DFT results

| Crystal | Space group | Functional | Computed band gap with spin-orbit coupling [eV] |
|---|---|---|---|
| Pd6Sn2Sb | P-62m | r2SCAN | 0.00 |
| Sr₃PdSn₃Ge₂ | P6̄2m | r2SCAN | 0.00 |
| TiCoIr₆ | P4/mmm | r2SCAN | 0.00 |
| CuAg₉Au₂ | P1̄ | r2SCAN | 0.00 |
| HfRhPdGa | I4̄m2 | r2SCAN | 0.00 |
| V₆FeIr | Amm2 | r2SCAN | 0.00 |
| Ba2Cu2SbP | P-6m2 | r²SCAN+rVV10 | 0.00 |
| ThCuSb | P6̄m2 | r2SCAN | 0.00 |
| FeRhPtGa | I4̄m2 | r2SCAN | 0.00 |
| TiIrAu | Cmcm | r2SCAN | 0.00 |
| BaLaPd₂Sb₂ | P3̄m1 | r²SCAN+rVV10 | 0.00 |
| YbCmTe₃ | Cmcm | r²SCAN+rVV10 | 0.00 |
| SrIr2Zn5 | Immm | r2SCAN | 0.00 |
| Zr₂WPt | P4/mmm | r2SCAN | 0.00 |